First-principles data

When N on Si's site at the quadruple Shockley stacking fault (4,4) on (0001) in SiC (space group P63mc) (4H polytype, Zhdanov numbers counted towards the Si face, charge +1) is calculated with HSE06 on r²SCAN geometries (VASP) (remark: not checked against measurements; uncertain by about 0.01 eV from the potential step across the fault), the energy change on moving the guest from a bulk cubic site on its lower-energy side of the polar fault to the site nearest the fault plane (negative if bound) is 0.186 eV and the energy change on moving the guest from a bulk cubic site on its lower-energy side of the polar fault to the lowest-energy site near the fault (negative if bound) is 0.106 eV.
When Cu_Ni in δ-Ni<sub>2</sub>Si(100) (Ni-terminated, 0.7 Å below the surface) (c > a > b cell setting) is calculated with BEEF-vdW on rescaled rev-vdW-DF2 geometries (remark: the same calculation in rev-vdW-DF2 missed its lab check on pure metals), the impurity segregation energy, E(this site) − E(same site type 3.8 Å deep) is -0.43 eV.
We ran DFT-r2SCAN on S solute atom at an N lattice site near the I2 SF on (0001) of InN (space group P6<sub>3</sub>mc) (defect charge of +1) (remark: not checked against measurements) and found that its dopant segregation energy at the site closest to the fault plane, taken from the side of the polar fault with the lower dopant energy, negative values meaning segregation is favored is -0.014 eV and its dopant segregation energy at the most favorable site near the fault, taken from the side of the polar fault with the lower dopant energy, negative values meaning segregation is favored is -0.033 eV.
When Sb_N at the (10-10) IDB* inversion domain boundary in GaN (space group P6<sub>3</sub>mc) (defect charge of 0) is calculated with PBEsol on r²SCAN geometries (remark: not checked against measurements), the segregation energy at the site closest to the fault plane (negative = bound) is 0.149 eV and the segregation energy at the lowest-energy site near the fault (negative = bound) is -0.041 eV.
When arsenic on a ruthenium site at an I1-type (0001) stacking fault in Ru (space group P6<sub>3</sub>/mmc) is calculated with DFT-r2SCAN (remark: not checked against measurements; the reference site may not be converged), the segregation energy at the site closest to the fault plane (negative = bound) is -0.383 eV.
When tungsten on a titanium site at a coherent twin boundary on (111) passing through the cation plane in TiN (space group Fm-3m) is calculated with RPBE on r²SCAN geometries (remark: not checked against measurements; the reference site may not be converged), the segregation energy at the site closest to the fault plane (negative = bound) is -0.636 eV.
When Zr substituting for Al at a prismatic stacking fault (PSF) on (11-20) in AlN (space group P6<sub>3</sub>mc) (shift vector 1/2[1-101], supercell charge +1) is calculated with PBEsol on r²SCAN geometries (remark: not checked against measurements), the segregation energy at the site closest to the fault plane (negative = bound) is -0.166 eV.
When Pb substituting for W at the unstable stacking fault for 1/2[1-11] slip on (110) in W (space group Im-3m) is calculated with DFT-r2SCAN (remark: not checked against measurements), the segregation energy at the site closest to the fault plane (negative = bound) is -1.283 eV and the change in fault energy per 1% of sites, estimated for a dilute random solid solution is -55.5 mJ/m².
When Te_P at the (111) intrinsic stacking fault in GaP (space group F-43m) (defect charge of +1) is calculated with PBEsol on rescaled r²SCAN geometries (VASP) (remark: not checked against measurements; uncertain by about 0.005 eV from the potential step across the fault), the dopant segregation energy at the site closest to the fault plane, taken from the side of the polar fault with the lower dopant energy, negative values meaning segregation is favored is -0.043 eV.
We ran r²SCAN+rVV10 on rescaled rev-vdW-DF2 geometries on the Mo(100) slab with a single Mg-for-Mo substitution at 1.4 Å depth (remark: the same calculation in rev-vdW-DF2 missed its lab check on pure metals; reference state: run without spin, though it may be magnetic) and found that its impurity segregation energy, E(this site) − E(same site type 4.6 Å deep) is -0.20 eV.
We ran PBEsol on r²SCAN geometries on Ge substituting for Rh at the unstable stacking fault for 1/6[11-2] slip on (111) in Rh (space group Fm-3m) (remark: not checked against measurements) and found that its segregation energy at the site closest to the fault plane (negative = bound) is -0.169 eV.
When As-site C at the (111) ESF in GaAs (space group F-43m) (defect charge of -1) is calculated with HSE06 on r²SCAN geometries (VASP) (remark: not checked against measurements; uncertain by about 0.005 eV from the potential step across the fault), the dopant segregation energy at the site closest to the fault plane, taken from the side of the polar fault with the lower dopant energy, negative values meaning segregation is favored is 0.021 eV and the dopant segregation energy at the most favorable site near the fault, taken from the side of the polar fault with the lower dopant energy, negative values meaning segregation is favored is 0.016 eV.
When lithium interstitial at a coherent twin boundary (CTB) lying on (111) in InAs (space group F-43m) (rotational twin, charge state +1) is calculated with DFT-r2SCAN (remark: not checked against measurements), the minimum segregation energy over sites in the planar fault, for the side of the polar fault on which the defect has the lower energy, negative if bound to the fault is 0.001 eV and the dopant segregation energy at the most favorable site near the fault, taken from the side of the polar fault with the lower dopant energy, negative values meaning segregation is favored is -0.005 eV.
We ran DFT-r2SCAN on substitutional Si on the P sublattice at an anti-phase boundary on (110) in InP (space group F-43m) (with an in-plane translation away from the ideal structure, q = -1) (remark: not checked against measurements; the reference site may not be converged) and found that its segregation energy at the site closest to the fault plane (negative = bound) is -0.540 eV.
We ran PBEsol on rescaled r²SCAN geometries (VASP) on interstitial He at the intrinsic stacking fault on (111) in InSb (space group F-43m) (charge 0) (remark: not checked against measurements) and found that its E<sub>seg</sub> at the most favorable fault site, negative for attraction to the fault is -0.101 eV.
We ran PBEsol on rescaled r²SCAN geometries (VASP) on Mo_Sc at the (111) CTB in Al<sub>3</sub>Sc (space group Pm-3m) (mirror twin) (remark: not checked against measurements; the reference site may not be converged) and found that its segregation energy at the site closest to the fault plane (negative = bound) is 0.018 eV and its segregation energy at the lowest-energy site near the fault (negative = bound) is -0.107 eV.
When Cu in an interstitial site at the intrinsic (111) stacking fault in GaSb (space group F-43m) (defect charge of +1) is calculated with DFT-r2SCAN (remark: not checked against measurements), the minimum segregation energy over sites in the planar fault, for the side of the polar fault on which the defect has the lower energy, negative if bound to the fault is -0.094 eV.
When interstitial K at the (111) extrinsic stacking fault in Ge (space group Fd-3m) (defect charge of +1) is calculated with PBEsol on rescaled r²SCAN geometries (VASP) (remark: not checked against measurements), the energy of segregation to the preferred site within or next to the fault (negative when segregation is favored) is -1.160 eV.
When the CoSi(100) slab with one Pt atom substituted at the Co site 3.0 Å below its Co/Si-terminated surface is calculated with r²SCAN+rVV10 on rescaled rev-vdW-DF2 geometries (remark: the same calculation in rev-vdW-DF2 missed its lab check on pure metals; the slab may have a lower magnetic state), the impurity segregation energy, E(this site) − E(same site type 4.3 Å deep) is -0.16 eV.
We ran DFT-r2SCAN on V on Al's site at the intrinsic stacking fault on (111) in Al (space group Fm-3m) (remark: not checked against measurements; the reference site may not be converged) and found that its segregation energy at the site closest to the fault plane (negative = bound) is -0.003 eV and its segregation energy at the lowest-energy site near the fault (negative = bound) is -0.026 eV.
When Ga_Zn at the (10-10) IDB* inversion domain boundary in ZnO (space group P6<sub>3</sub>mc) (defect charge of +1) is calculated with PBEsol on r²SCAN geometries (remark: not checked against measurements), the segregation energy at the site closest to the fault plane (negative = bound) is 0.044 eV and the segregation energy at the lowest-energy site near the fault (negative = bound) is -0.083 eV.
When P solute atom at an Os lattice site near the I2 SF on (0001) of Os (space group P6<sub>3</sub>/mmc) is calculated with PBEsol on r²SCAN geometries (remark: not checked against measurements; the reference site may not be converged; a lower structure may be missing), the segregation energy at the site closest to the fault plane (negative = bound) is -0.516 eV.
When substitutional Pd on the Ru sublattice at an anti-phase boundary on (112) in RuAl (space group Pm-3m) (1/2[11-1] shift, after a sideways translation away from the ideal geometry) is calculated with DFT-r2SCAN (remark: not checked against measurements), the segregation energy at the site closest to the fault plane (negative = bound) is 0.819 eV and the segregation energy at the lowest-energy site near the fault (negative = bound) is 0.355 eV.
We ran DFT-r2SCAN on Pd_Ta at the (112) CTB in Ta (space group Im-3m) (with an in-plane translation away from the ideal structure) (remark: not checked against measurements) and found that its segregation energy at the site closest to the fault plane (negative = bound) is 0.053 eV.
When Nb on Cu's site at the top of the slip by 1/6[11-2] on (111) in Cu (space group Fm-3m) is calculated with PBEsol on r²SCAN geometries (remark: not checked against measurements), the segregation energy at the site closest to the fault plane (negative = bound) is -0.062 eV.
We ran PBEsol on rescaled r²SCAN geometries (VASP) on Ga_Au at the (111) intrinsic stacking fault in Au (space group Fm-3m) (remark: not checked against measurements) and found that its segregation energy at the site closest to the fault plane (negative = bound) is -0.065 eV.
We ran DFT-r2SCAN on Zn on B's site at the intrinsic stacking fault on (111) in boron nitride (space group F4̄3m) (net charge -1 e) (remark: not checked against measurements) and found that its dopant segregation energy at the site closest to the fault plane, taken from the side of the polar fault with the lower dopant energy, negative values meaning segregation is favored is -0.279 eV.
We ran PBEsol on r²SCAN geometries on Mn solute atom at an Cd lattice site near the I2 SF on (0001) of CdSe (space group P6<sub>3</sub>mc) (defect charge of 0) (remark: not checked against measurements) and found that its segregation energy at the site closest to the fault plane (negative = bound) is 0.004 eV and its segregation energy at the lowest-energy site near the fault (negative = bound) is 0.002 eV.
When Mn on Ir's site at the coherent twin boundary on (111) in Ir (space group Fm-3m) is calculated with DFT-r2SCAN (remark: not checked against measurements), the segregation energy at the site closest to the fault plane (negative = bound) is -0.115 eV.
When Sc on Zn's site at the intrinsic stacking fault on (111) in ZnTe (space group F-43m) (charge +1) is calculated with PBEsol on r²SCAN geometries (remark: not checked against measurements), the dopant segregation energy at the site closest to the fault plane, taken from the side of the polar fault with the lower dopant energy, negative values meaning segregation is favored is -0.059 eV.